Relaxed structures from a DFT study of interstitial O near the interface of SiO2 on the polar faces of GaN

They can include metastable forms and reference structures, such as a clean host or a free molecule. Learned potentials proposed many of the starting structures, and made any amorphous part.

A periodic cell (Ga79H6N75O74Si33, charge +2), relaxed in r2SCAN:
267
Lattice="11.4786 0 0 -0.4415 11.4701 0 0.483 -0.349 25.1699" pbc="T T T"
N 2.311 8.86 0.427
N 8.465 7.219 0.504
N 4.601 11.128 0.6
N 9.39 4.197 0.694
N 6.256 4.9 0.739
N 3.231 5.746 0.71
N 0.13 6.493 0.697
N 5.413 8.027 0.672
N 1.898 0.477 0.841
N 1.021 3.482 0.843
N 10.719 9.582 0.809
N 7.728 10.378 0.835
N 10.325 1.202 0.894
N 7.202 1.941 0.882
N 4.112 2.735 0.955
Ga 8.025 5.45 1.25
Ga 1.887 7.077 1.25
Ga 10.269 7.753 1.219
Ga 4.077 9.36 1.206
Ga 3.725 0.895 1.342
Ga 11.135 4.755 1.339
Ga 7.199 8.573 1.296
Ga 1.038 10.104 1.302
Ga 6.765 0.13 1.376
Ga 8.984 2.441 1.412
Ga 2.769 4.013 1.433
Ga 5.003 6.223 1.358
Ga 0.572 1.718 1.488
Ga 5.884 3.199 1.503
Ga 9.464 10.904 1.477
N 1.909 7.056 3.246
N 10.279 7.796 3.213
N 4.1 9.328 3.216
N 6.756 0.14 3.341
N 3.688 0.903 3.328
N 11.164 4.735 3.307
N 8.071 5.513 3.254
N 4.992 6.271 3.306
N 7.186 8.565 3.253
N 1.037 10.085 3.27
N 0.592 1.692 3.415
N 8.957 2.441 3.375
N 5.873 3.2 3.424
N 2.777 3.99 3.372
N 9.428 10.859 3.406
Ga 9.396 4.239 3.914
Ga 6.314 5.003 3.943
Ga 3.225 5.783 3.946
Ga 0.13 6.535 3.884
Ga 8.526 7.311 3.865
Ga 5.423 8.063 3.911
Ga 2.358 8.827 3.92
Ga 10.759 9.559 3.923
Ga 1.921 0.389 3.954
Ga 10.3 1.179 4.011
Ga 7.196 1.913 4.001
Ga 4.091 2.688 3.995
Ga 1.01 3.484 3.991
Ga 7.644 10.337 3.952
Ga 4.552 11.089 3.951
N 8.536 7.359 5.818
N 1.906 0.391 5.915
N 1.007 3.47 5.935
N 9.395 4.234 5.884
N 6.316 5.004 5.912
N 3.249 5.766 5.908
N 0.136 6.522 5.875
N 5.44 8.049 5.899
N 2.362 8.83 5.893
N 10.77 9.58 5.883
N 7.644 10.352 5.915
N 4.555 11.09 5.924
N 10.299 1.174 5.966
N 7.18 1.931 5.95
N 4.088 2.698 5.955
Ga 8.099 5.569 6.347
Ga 3.662 0.892 6.547
Ga 8.948 2.447 6.531
Ga 11.156 4.736 6.524
Ga 1.915 7.043 6.497
Ga 10.297 7.819 6.502
Ga 7.197 8.579 6.543
Ga 9.428 10.827 6.53
Ga 6.759 0.141 6.564
Ga 0.607 1.676 6.565
Ga 5.863 3.223 6.558
Ga 2.763 3.996 6.556
Ga 5.008 6.274 6.577
Ga 4.123 9.311 6.57
Ga 1.033 10.091 6.564
N 8.175 5.954 8.236
N 1.922 7.037 8.436
N 6.755 0.152 8.528
N 3.639 0.864 8.507
N 0.62 1.661 8.534
N 8.936 2.372 8.469
N 5.792 3.176 8.516
N 2.726 4.002 8.511
N 11.137 4.698 8.488
N 10.328 7.845 8.469
N 7.177 8.635 8.521
N 9.45 10.786 8.491
N 5.009 6.253 8.565
N 4.14 9.292 8.552
N 1.044 10.092 8.551
Ga 10.302 1.11 9.031
Ga 0.152 6.516 9.014
Ga 4.008 2.664 9.085
O 7.864 4.937 9.064
Ga 2.349 8.789 9.147
Ga 4.55 11.109 9.138
Ga 1.914 0.383 9.247
Ga 7.154 1.94 9.162
Ga 1.009 3.441 9.213
Ga 3.186 5.778 9.184
Ga 8.579 7.533 9.234
Ga 5.478 8.022 9.23
Ga 10.792 9.569 9.224
Ga 7.675 10.395 9.179
Ga 9.566 3.955 9.276
Ga 5.941 4.839 9.446
N 10.241 1.165 10.912
N 0.231 6.503 10.879
N 3.992 2.729 10.971
N 7.127 1.945 11.111
N 3.239 5.752 11.114
N 2.383 8.786 11.1
N 7.75 10.354 11.125
N 4.54 11.134 11.121
N 0.919 3.414 11.244
N 9.411 4.152 11.159
N 8.518 7.258 11.153
N 5.493 8.029 11.247
N 1.929 0.389 11.3
N 10.797 9.47 11.259
N 6.165 4.909 11.368
Ga 4.138 9.327 11.51
Ga 6.803 0.135 11.726
Ga 0.436 1.549 11.748
Ga 8.92 2.36 11.739
Ga 11.151 4.838 11.684
Ga 8.016 5.424 11.743
Ga 10.362 7.579 11.709
Ga 9.544 10.887 11.715
Ga 3.744 1.014 11.776
Ga 5.71 3.056 11.837
Ga 2.74 3.979 11.815
Ga 1.904 6.996 11.78
Ga 7.272 8.605 11.912
Ga 1.099 10.019 11.936
Ga 4.9 6.272 12.038
O 10.637 6.072 13.08
O 10.959 0.315 13.209
O 4.86 1.995 13.245
H 2.789 3.963 13.34
H 1.706 6.904 13.298
O 8.897 1.925 13.482
O 8.178 5.341 13.532
O 6.212 11.262 13.458
O 7.424 8.903 13.696
O 1.457 9.752 13.673
O 4.8 6.409 13.838
Si 9.821 0.889 14.302
Si 9.588 5.582 14.256
Si 7.079 10.317 14.434
O 8.51 11.069 14.776
Si 4.942 2.401 14.856
O 6.035 3.623 14.873
O 10.122 4.217 14.91
O 3.109 8.06 14.934
Si 2.369 9.498 14.967
O 3.552 10.624 14.951
Si 3.91 6.675 15.167
O 2.817 5.464 15.318
O 9.619 6.811 15.299
O 3.486 2.887 15.355
O 10.581 1.667 15.49
O 0.962 3.511 15.664
O 6.092 10.203 15.723
O 5.435 1.175 15.766
Si 10.876 3.207 15.931
Si 2.474 4.01 15.948
O 7.354 5.836 16.02
Si 4.732 11.053 15.992
Si 6.755 4.312 16.168
O 1.517 9.607 16.316
Si 8.5 6.938 16.453
O 4.76 6.797 16.572
O 7.882 3.292 16.702
O 8.171 8.516 16.655
O 10.478 9.873 16.853
O 5.592 4.444 17.294
O 10.328 3.38 17.457
O 2.594 4.113 17.529
Si 0.468 9.602 17.519
Si 9.001 9.648 17.492
O 4.21 10.78 17.493
O 8.08 10.966 17.675
Si 5.25 5.928 17.881
O 9.096 6.463 17.878
Si 8.803 3.204 18.046
O 0.514 8.168 18.293
O 0.874 10.797 18.551
O 6.586 6.419 18.699
O 8.575 1.813 18.813
Si 2.719 4.867 18.936
O 4.043 5.808 18.939
Si 4.856 -0.169 19.016
Si 7.988 0.319 18.983
O 9.362 9.197 19.014
O 6.395 0.301 19.128
O 8.333 4.353 19.097
Si 8.12 5.962 19.076
O 1.435 5.807 19.212
O 3.953 1.159 19.262
Si 0.978 7.312 19.591
O 2.871 3.655 19.972
O 4.019 10.068 20.02
Si 1.161 -0.14 20.08
O 2.259 8.055 20.241
O 1.609 1.402 20.295
Si 3.087 2.093 20.276
O 8.116 11.079 20.333
Si 9.4 10.105 20.365
O 8.589 6.609 20.471
O 10.667 11.096 20.516
O 11.221 7.163 20.651
Si 2.857 9.387 20.934
O 1.667 10.473 21.07
Si 9.758 7.373 21.293
O 9.433 8.951 21.484
O 3.932 2.174 21.656
O 5.42 0.069 22.311
O 3.254 8.957 22.465
Si 4.825 1.484 22.778
O 9.678 6.763 22.825
O 5.726 8.964 23.392
O 6.033 2.267 23.546
O 4.933 4.465 23.497
O 11.082 4.578 23.53
O 1.139 7.642 23.491
O 9.773 2.224 23.624
O 8.385 4.428 23.623
O 2.336 5.024 23.557
O 6.981 6.556 23.647
O 1.138 1.203 23.726
O 7.793 -0.236 23.796
O 4.289 6.899 23.778
O 8.304 8.639 23.84
Si 2.293 8.707 23.764
Ga 5.61 10.699 23.779
O 9.922 10.653 23.816
O 3.727 0.988 23.929
Ga 6.63 4.047 23.95
Ga 0.773 5.897 23.896
Si 8.538 7.054 23.93
O 1.624 10.195 23.88
Si 9.807 3.768 24.033
Ga 10.871 0.895 24.076
Si 3.78 5.379 24.081
Si 5.742 7.561 24.067
Si 2.317 0.274 24.247
Si 8.453 10.177 24.23
H 7.665 1.553 25.025
H 1.517 3.081 24.988
H 11.149 9.363 24.963
H 4.665 2.412 25.109

A periodic cell (Ga79H6N75O74Si33, charge +2), relaxed in r2SCAN:
267
Lattice="11.4786 0 0 -0.4415 11.4701 0 0.483 -0.349 25.1699" pbc="T T T"
N 2.315 8.844 0.426
N 8.47 7.2 0.503
N 4.607 11.11 0.599
N 9.397 4.177 0.689
N 6.263 4.884 0.738
N 3.238 5.73 0.706
N 0.134 6.478 0.692
N 5.419 8.011 0.671
N 1.905 0.455 0.841
N 1.032 3.459 0.831
N 10.723 9.558 0.815
N 7.733 10.358 0.839
N 10.334 1.177 0.888
N 7.205 1.922 0.879
N 4.122 2.716 0.951
Ga 8.033 5.43 1.248
Ga 1.891 7.059 1.248
Ga 10.27 7.731 1.226
Ga 4.082 9.344 1.207
Ga 3.731 0.877 1.341
Ga 11.149 4.735 1.325
Ga 7.206 8.552 1.302
Ga 1.04 10.084 1.306
Ga 6.77 0.111 1.378
Ga 8.991 2.416 1.4
Ga 2.779 3.993 1.425
Ga 5.008 6.208 1.357
Ga 0.579 1.698 1.482
Ga 5.891 3.183 1.503
Ga 9.469 10.882 1.481
N 1.911 7.04 3.242
N 10.272 7.77 3.224
N 4.103 9.313 3.216
N 6.762 0.12 3.342
N 3.693 0.887 3.328
N 11.184 4.716 3.287
N 8.08 5.487 3.253
N 4.995 6.258 3.304
N 7.193 8.54 3.263
N 1.035 10.063 3.275
N 0.599 1.669 3.408
N 8.965 2.408 3.357
N 5.883 3.186 3.424
N 2.79 3.972 3.362
N 9.432 10.831 3.41
Ga 9.42 4.204 3.886
Ga 6.318 4.993 3.939
Ga 3.225 5.766 3.939
Ga 0.132 6.514 3.883
Ga 8.523 7.277 3.882
Ga 5.424 8.049 3.914
Ga 2.36 8.809 3.92
Ga 10.759 9.531 3.935
Ga 1.927 0.368 3.953
Ga 10.308 1.153 4.006
Ga 7.205 1.897 3.996
Ga 4.102 2.672 3.996
Ga 1.025 3.461 3.977
Ga 7.647 10.315 3.959
Ga 4.556 11.074 3.952
N 9.442 4.18 5.83
N 1.914 0.368 5.914
N 7.186 1.919 5.944
N 1.033 3.44 5.916
N 6.315 5.005 5.912
N 3.239 5.756 5.898
N 0.129 6.509 5.873
N 8.517 7.299 5.859
N 5.434 8.043 5.904
N 2.36 8.818 5.892
N 10.76 9.539 5.901
N 7.643 10.323 5.925
N 4.558 11.082 5.923
N 10.311 1.136 5.959
N 4.107 2.689 5.958
Ga 8.128 5.482 6.33
Ga 3.666 0.884 6.548
Ga 8.965 2.419 6.51
Ga 2.774 3.983 6.55
Ga 11.186 4.707 6.498
Ga 1.908 7.032 6.495
Ga 10.276 7.779 6.527
Ga 9.427 10.801 6.538
Ga 6.762 0.131 6.563
Ga 0.614 1.655 6.555
Ga 5.881 3.222 6.559
Ga 4.989 6.27 6.572
Ga 7.191 8.552 6.56
Ga 4.117 9.307 6.571
Ga 1.027 10.071 6.566
N 8.405 5.21 8.211
N 8.948 2.353 8.448
N 1.886 7.052 8.433
N 6.749 0.169 8.529
N 3.647 0.887 8.508
N 0.625 1.645 8.523
N 5.85 3.25 8.527
N 2.74 3.999 8.507
N 11.222 4.679 8.459
N 10.238 7.786 8.505
N 7.163 8.626 8.542
N 9.439 10.772 8.5
N 4.915 6.288 8.555
N 4.121 9.313 8.553
N 1.02 10.083 8.554
Ga 10.306 1.107 9.026
Ga 0.131 6.503 9.017
Ga 4.047 2.686 9.078
O 7.606 5.882 9.064
Ga 2.334 8.793 9.15
Ga 4.545 11.124 9.141
Ga 1.919 0.379 9.241
Ga 7.172 1.961 9.159
Ga 1.029 3.413 9.205
Ga 9.554 4.019 9.155
Ga 3.134 5.784 9.188
Ga 5.44 8.038 9.231
Ga 10.773 9.543 9.229
Ga 7.656 10.409 9.183
Ga 5.921 4.93 9.44
Ga 8.532 7.599 9.36
N 10.231 1.181 10.902
N 0.209 6.52 10.88
N 3.986 2.755 10.966
N 9.352 4.204 11.046
N 7.117 1.968 11.105
N 3.206 5.769 11.12
N 2.368 8.799 11.1
N 7.733 10.376 11.136
N 4.533 11.152 11.125
N 0.894 3.422 11.228
N 1.926 0.405 11.293
N 8.519 7.325 11.262
N 5.476 8.049 11.255
N 10.791 9.486 11.269
N 6.149 4.94 11.361
Ga 4.118 9.347 11.512
Ga 11.104 4.843 11.632
Ga 6.793 0.167 11.731
Ga 0.425 1.557 11.745
Ga 8.916 2.41 11.692
Ga 7.998 5.458 11.743
Ga 9.534 10.908 11.712
Ga 3.737 1.038 11.77
Ga 5.704 3.089 11.827
Ga 2.714 3.993 11.805
Ga 1.879 7.011 11.796
Ga 10.373 7.598 11.758
Ga 1.095 10.04 11.937
Ga 4.874 6.292 12.041
Ga 7.237 8.65 11.96
O 10.625 6.037 13.073
O 10.968 0.346 13.2
O 4.851 2.027 13.238
H 2.739 3.962 13.334
H 1.654 6.959 13.308
O 8.945 2.002 13.447
O 6.646 -0.138 13.47
O 8.176 5.287 13.525
O 7.373 8.954 13.737
O 1.456 9.782 13.675
O 4.789 6.407 13.842
Si 9.829 0.942 14.282
Si 9.574 5.575 14.255
Si 7.064 10.386 14.45
Si 4.93 2.434 14.849
O 8.506 11.129 14.755
O 6.033 3.643 14.872
O 3.124 8.091 14.923
O 10.108 4.247 14.969
Si 2.371 9.522 14.966
O 3.548 10.653 14.954
Si 3.903 6.697 15.169
O 3.473 2.929 15.333
O 2.795 5.5 15.332
O 9.586 6.843 15.256
O 10.585 1.692 15.489
O 0.955 3.537 15.694
O 6.093 10.274 15.749
O 5.404 1.216 15.779
Si 10.873 3.223 15.96
Si 2.468 4.04 15.956
O 7.347 5.852 16.01
Si 4.714 11.094 16.004
Si 6.754 4.327 16.168
O 1.522 9.619 16.318
Si 8.493 6.956 16.438
O 4.753 6.814 16.575
O 7.88 3.307 16.708
O 8.168 8.534 16.661
O 10.483 9.877 16.853
O 5.593 4.462 17.295
O 10.325 3.371 17.487
O 2.617 4.122 17.537
Si 0.472 9.608 17.521
Si 9.007 9.658 17.498
O 4.187 10.803 17.499
O 8.096 10.982 17.681
Si 5.252 5.946 17.88
O 9.098 6.467 17.855
Si 8.793 3.213 18.058
O 0.52 8.172 18.29
O 0.873 10.801 18.559
O 6.592 6.443 18.688
O 8.555 1.826 18.83
Si 2.731 4.877 18.945
O 4.053 5.822 18.948
Si 4.852 -0.161 19.023
Si 7.988 0.325 18.99
O 9.37 9.206 19.019
O 6.395 0.293 19.127
O 8.327 4.37 19.1
Si 8.124 5.979 19.063
O 1.443 5.814 19.214
O 3.96 1.173 19.276
Si 0.981 7.317 19.591
O 2.88 3.667 19.985
O 4.018 10.075 20.025
Si 1.163 -0.132 20.086
O 2.259 8.064 20.244
O 1.609 1.411 20.295
Si 3.088 2.103 20.285
O 8.117 11.083 20.339
Si 9.403 10.113 20.372
O 8.594 6.629 20.456
O 10.668 11.106 20.525
O 11.225 7.168 20.649
Si 2.857 9.393 20.94
O 1.67 10.484 21.078
Si 9.761 7.378 21.291
O 9.44 8.956 21.489
O 3.924 2.17 21.672
O 5.438 0.065 22.306
O 3.257 8.959 22.469
Si 4.827 1.471 22.78
O 9.678 6.754 22.817
O 5.73 8.95 23.389
O 4.943 4.459 23.488
O 11.086 4.566 23.524
O 1.149 7.622 23.482
O 9.784 2.206 23.62
O 6.028 2.259 23.553
O 8.392 4.411 23.618
O 2.343 5.007 23.553
O 6.984 6.539 23.647
O 1.147 1.185 23.723
O 7.798 -0.252 23.801
O 4.293 6.888 23.775
O 8.303 8.622 23.841
Si 2.296 8.692 23.765
O 9.926 10.632 23.816
Ga 5.614 10.684 23.778
O 3.736 0.954 23.928
Ga 6.637 4.039 23.95
Ga 0.779 5.88 23.892
Si 8.542 7.038 23.928
O 1.612 10.173 23.883
Si 9.815 3.75 24.029
Ga 10.879 0.873 24.072
Si 3.786 5.366 24.078
Si 5.748 7.547 24.066
Si 2.32 0.25 24.247
Si 8.457 10.16 24.233
H 7.662 1.533 25.023
H 1.532 3.052 24.977
H 11.153 9.338 24.968
H 4.684 2.391 25.105

A periodic cell (Ga79H6N75O74Si33, charge +2), relaxed in r2SCAN:
267
Lattice="11.4786 0 0 -0.4415 11.4701 0 0.483 -0.349 25.1699" pbc="T T T"
N 2.29 8.852 0.424
N 8.445 7.204 0.504
N 4.585 11.114 0.593
N 9.368 4.184 0.693
N 6.234 4.886 0.732
N 3.205 5.736 0.693
N 0.104 6.483 0.695
N 5.398 8.019 0.663
N 1.876 0.461 0.837
N 0.995 3.469 0.837
N 10.696 9.565 0.821
N 7.712 10.358 0.84
N 10.305 1.187 0.897
N 7.189 1.921 0.875
N 4.085 2.72 0.937
Ga 8.002 5.435 1.247
Ga 1.863 7.067 1.242
Ga 10.243 7.736 1.232
Ga 4.059 9.348 1.2
Ga 3.704 0.879 1.331
Ga 11.113 4.744 1.337
Ga 4.976 6.216 1.337
Ga 7.184 8.553 1.304
Ga 1.015 10.09 1.305
Ga 6.749 0.112 1.375
Ga 8.967 2.429 1.414
Ga 2.747 4 1.415
Ga 0.552 1.704 1.487
Ga 5.861 3.174 1.477
Ga 9.443 10.891 1.487
N 1.88 7.05 3.236
N 10.243 7.777 3.233
N 4.082 9.317 3.211
N 6.744 0.117 3.341
N 3.666 0.882 3.317
N 11.142 4.726 3.306
N 8.04 5.491 3.251
N 4.955 6.268 3.278
N 7.176 8.539 3.267
N 1.012 10.069 3.274
N 0.572 1.676 3.414
N 8.943 2.43 3.377
N 5.849 3.166 3.394
N 2.755 3.977 3.353
N 9.408 10.845 3.418
Ga 9.376 4.23 3.918
Ga 6.26 4.98 3.893
Ga 3.194 5.772 3.924
Ga 0.108 6.525 3.888
Ga 8.499 7.271 3.895
Ga 5.403 8.049 3.904
Ga 2.34 8.816 3.916
Ga 10.736 9.541 3.935
Ga 4.535 11.077 3.946
Ga 1.901 0.374 3.951
Ga 10.281 1.167 4.017
Ga 7.181 1.898 3.99
Ga 4.066 2.67 3.974
Ga 0.991 3.471 3.981
Ga 7.627 10.314 3.963
N 6.21 4.972 5.828
N 1.888 0.376 5.912
N 7.174 1.916 5.941
N 4.057 2.676 5.933
N 0.988 3.458 5.921
N 9.373 4.236 5.893
N 3.201 5.76 5.881
N 0.113 6.521 5.88
N 8.501 7.275 5.885
N 5.427 8.041 5.894
N 2.351 8.825 5.889
N 10.745 9.554 5.898
N 7.634 10.313 5.933
N 4.547 11.084 5.92
N 10.281 1.164 5.977
Ga 7.976 5.478 6.338
Ga 3.645 0.879 6.542
Ga 8.936 2.452 6.531
Ga 5.831 3.198 6.519
Ga 2.745 3.986 6.536
Ga 11.151 4.732 6.52
Ga 4.955 6.267 6.536
Ga 1.894 7.042 6.494
Ga 10.268 7.792 6.53
Ga 9.415 10.816 6.541
Ga 6.754 0.126 6.561
Ga 0.596 1.668 6.561
Ga 7.186 8.537 6.567
Ga 4.115 9.307 6.566
Ga 1.018 10.079 6.563
N 7.583 5.362 8.238
N 1.928 7.056 8.433
N 6.779 0.15 8.528
N 3.653 0.875 8.503
N 0.625 1.661 8.532
N 8.938 2.464 8.477
N 5.812 3.173 8.48
N 2.751 3.999 8.491
N 11.242 4.699 8.48
N 4.942 6.286 8.525
N 10.335 7.865 8.497
N 4.159 9.308 8.549
N 9.448 10.806 8.504
N 7.221 8.553 8.555
N 1.059 10.104 8.551
O 8.688 5.705 8.928
Ga 10.295 1.146 9.031
Ga 0.173 6.53 9.024
Ga 4.037 2.682 9.07
Ga 2.367 8.8 9.146
Ga 4.564 11.124 9.137
Ga 1.93 0.395 9.247
Ga 7.171 1.957 9.151
Ga 1.054 3.43 9.208
Ga 3.173 5.774 9.174
Ga 5.476 8.018 9.228
Ga 10.815 9.598 9.233
Ga 7.677 10.378 9.187
Ga 9.655 4.03 9.272
Ga 6.039 4.905 9.305
Ga 8.655 7.603 9.366
N 10.253 1.187 10.91
N 0.245 6.523 10.892
N 4.013 2.755 10.954
N 7.146 1.962 11.098
N 9.423 4.175 11.147
N 3.256 5.764 11.101
N 2.4 8.804 11.098
N 7.76 10.37 11.137
N 4.557 11.153 11.121
N 0.938 3.425 11.237
N 5.51 8.05 11.244
N 1.953 0.412 11.301
N 6.235 4.952 11.254
N 8.557 7.327 11.262
N 10.823 9.499 11.27
Ga 4.153 9.346 11.509
Ga 6.817 0.162 11.731
Ga 0.452 1.564 11.747
Ga 8.934 2.388 11.73
Ga 11.173 4.851 11.688
Ga 8.054 5.461 11.748
Ga 9.558 10.911 11.715
Ga 3.772 1.047 11.774
Ga 5.739 3.103 11.774
Ga 2.759 3.995 11.809
Ga 1.931 7.012 11.781
Ga 10.413 7.61 11.771
Ga 1.127 10.045 11.94
Ga 4.935 6.279 11.989
Ga 7.271 8.643 11.958
O 10.67 6.066 13.1
O 10.976 0.34 13.207
O 4.89 2.04 13.22
H 2.792 3.979 13.333
H 1.729 6.916 13.297
O 6.666 -0.163 13.466
O 8.924 1.961 13.477
O 8.201 5.332 13.534
O 7.396 8.934 13.739
O 1.467 9.754 13.677
O 4.83 6.368 13.798
Si 9.838 0.918 14.3
Si 9.605 5.588 14.267
Si 7.08 10.363 14.452
Si 4.96 2.433 14.835
O 8.523 11.101 14.774
O 6.066 3.64 14.87
O 10.129 4.234 14.945
O 3.184 8.081 14.877
Si 2.397 9.495 14.959
O 3.553 10.649 14.956
Si 3.948 6.676 15.127
O 3.503 2.924 15.326
O 2.824 5.494 15.3
O 9.629 6.836 15.288
O 10.602 1.683 15.493
O 0.978 3.529 15.669
O 6.1 10.256 15.745
O 5.427 1.207 15.759
Si 10.896 3.218 15.948
Si 2.491 4.038 15.933
O 7.384 5.838 16.019
Si 4.728 11.088 15.998
Si 6.783 4.316 16.171
O 1.548 9.553 16.314
O 4.792 6.793 16.538
Si 8.519 6.95 16.453
O 7.905 3.292 16.707
O 8.184 8.527 16.66
O 10.504 9.865 16.849
O 5.618 4.45 17.295
O 10.35 3.377 17.477
O 2.622 4.138 17.513
Si 0.493 9.586 17.515
Si 9.027 9.652 17.494
O 4.205 10.803 17.497
O 8.118 10.979 17.678
Si 5.274 5.941 17.861
O 9.121 6.471 17.874
Si 8.82 3.208 18.057
O 0.522 8.162 18.304
O 0.905 10.79 18.537
O 6.608 6.437 18.681
O 8.585 1.82 18.829
Si 2.747 4.882 18.926
O 4.064 5.834 18.919
Si 4.873 -0.167 19.023
Si 8.01 0.321 18.988
O 9.381 9.196 19.014
O 6.416 0.287 19.123
O 8.348 4.365 19.097
Si 8.138 5.974 19.07
O 1.458 5.81 19.219
O 3.983 1.168 19.275
Si 0.99 7.309 19.602
O 2.908 3.666 19.956
O 4.032 10.067 20.022
Si 1.18 -0.131 20.06
O 1.618 1.416 20.259
Si 3.1 2.103 20.269
O 2.263 8.064 20.253
O 8.135 11.077 20.337
Si 9.421 10.106 20.364
O 8.598 6.623 20.467
O 10.686 11.101 20.496
O 11.233 7.149 20.66
Si 2.865 9.397 20.94
O 1.685 10.497 21.064
Si 9.769 7.372 21.298
O 9.462 8.954 21.487
O 3.912 2.175 21.668
O 5.418 0.067 22.303
O 3.244 8.971 22.477
Si 4.808 1.472 22.779
O 9.673 6.756 22.827
O 5.722 8.954 23.376
O 4.917 4.464 23.481
O 11.065 4.562 23.53
O 2.317 5.02 23.538
O 1.126 7.629 23.483
O 9.752 2.209 23.625
O 6.007 2.26 23.555
O 8.369 4.417 23.617
O 6.969 6.546 23.641
O 1.118 1.196 23.726
O 7.781 -0.249 23.801
O 4.276 6.895 23.769
O 8.294 8.627 23.834
Si 2.27 8.701 23.764
O 9.909 10.639 23.822
Ga 5.596 10.687 23.772
O 3.708 0.955 23.92
Ga 6.611 4.042 23.943
Ga 0.751 5.886 23.892
Si 8.525 7.042 23.927
O 1.581 10.181 23.878
Si 9.788 3.754 24.032
Ga 10.852 0.883 24.081
Si 3.76 5.374 24.065
Si 5.731 7.554 24.057
Si 2.291 0.257 24.242
Si 8.44 10.162 24.233
H 7.664 1.527 25.019
H 1.484 3.063 24.982
H 11.124 9.344 24.975
H 4.637 2.395 25.092
